First-principles data

S5 Se3 Sn4 [R3m], uniaxially strained by -0.75% along [1$\bar{1}$00] by r2SCAN -> m$_{h}$* (harmonic average over directions) 0.709 mₑ, strain energy 0.349 meV per atom, tension-positive uniaxial stress -0.552 GPa